{"formula": "TiNbC2", "sg": "P4/mmm", "case": "neutral Ti vacancy, 32-atom cell, from the pure elements", "xc": "rev-vdW-DF2", "remark": "doubtful: it includes the strain energy of another functional's geometry", "defect formation energy [eV]": 6.6}
{"formula": "GaAlNP", "sg": "P3m1, No. 156", "case": "neutral Ga antisite on the N site (GaN), relative to the pure elements, supercell of 36 atoms", "xc": "SevenNet-l3i5 (machine-learned potential)", "defect formation energy [eV]": 1.9}
{"formula": "CsMnSb", "sg": "P4/nmm, No. 129", "case": "neutral vacancy on the Sb sublattice (VSb), relative to the pure elements, supercell of 24 atoms", "xc": "PBEsol", "defect formation energy [eV]": 3.4}
{"formula": "NbMoAl₁₀", "sg": "R3̄, No. 148", "case": "neutral vacancy on the Mo sublattice (VMo), relative to the pure elements, supercell of 48 atoms", "xc": "rVV10", "remark": "doubtful: it includes the strain energy of another functional's geometry", "defect formation energy [eV]": 2.9}
{"formula": "InGaN2", "sg": "P-4m2", "case": "neutral Ga-on-In antisite, 32-atom cell, from the pure elements", "xc": "LDA", "remark": "doubtful: it includes the strain energy of another functional's geometry", "defect formation energy [eV]": -0.8}
{"formula": "Li₅Bi", "sg": "R32, No. 155", "case": "neutral vacancy on the Bi sublattice (VBi), 24-site supercell, μ_Bi at the Bi-rich limit", "xc": "SevenNet-0 (machine-learned potential)", "defect formation energy [eV]": 2.9}
{"formula": "BaLaAl2Si2", "sg": "P6/mmm", "case": "neutral Al vacancy, 36-atom cell, from the pure elements", "xc": "SevenNet-0 (machine-learned potential)", "defect formation energy [eV]": 0.8}
{"formula": "ferroelectric LiTaO₃", "sg": "R3c, No. 161", "case": "neutral O interstitial (Oᵢ), relative to the pure elements, supercell of 40 atoms", "xc": "PBEsol", "defect formation energy [eV]": 1.6}
{"formula": "CaAl₂Si₂", "sg": "P3̄m1, No. 164", "case": "neutral vacancy on the Si sublattice (VSi), 30-atom supercell at +1% equibiaxial strain parallel to (0001), pure elements as reservoirs", "xc": "PET-OMAD-S (machine-learned potential)", "defect formation energy [eV]": 1.7}
{"formula": "NaZnAs", "sg": "P4/nmm, No. 129", "case": "neutral vacancy on the Zn sublattice (VZn), relative to the pure elements, supercell of 24 atoms", "xc": "r²SCAN", "remark": "doubtful", "defect formation energy [eV]": 1.4}
{"formula": "NdRh2Si2", "sg": "I4/mmm", "case": "neutral Nd-on-Rh antisite, 25-atom cell, from the pure elements", "xc": "SevenNet-l3i5 (machine-learned potential)", "defect formation energy [eV]": 3.9}
{"formula": "Co₃NiSi₈", "sg": "Cmmm, No. 65", "case": "neutral vacancy on the Co sublattice (VCo) (site 1 of 2), relative to the pure elements, supercell of 24 atoms", "xc": "LDA", "remark": "doubtful: it includes the strain energy of another functional's geometry", "defect formation energy [eV]": 3.0}